DFT results

CuMoF₆ (copper molybdenum fluoride) [R-3] was studied in r2SCAN, where its formation energy equals -2.38 eV per atom. RuTiTaO₆ (ruthenium titanium tantalum oxide) [P4₂nm] was studied in PBEsol, where its magnetic moment equals 0.11 μB per atom.